DFT results

Compound, Symmetry, System, Method, Result
Na2Li2AgCl3Br2, "Imm2, #44", -, r2SCAN, electron band mass 0.45 mₑ
Ba7Ga4As9, "Pmmn, #59", "neutral barium vacancy (7-fold site), simulation box of 40 atoms", PBEsol, average outward relaxation of the first-neighbor shell around the defect -0.030 Å; maximum host-atom displacement 0.419 Å
ordered Ge0.5Si0.5O2, "Cmmm, #65", "(100) surface plane, 15.3 Å thick", PBE, electron affinity (EA) 5.41 eV
tetragonal LaC2, I4/mmm, "N substituting for C, 1 in 16", PBEsol, DOS within ~0.4 eV of EF 0.330 states/eV per atom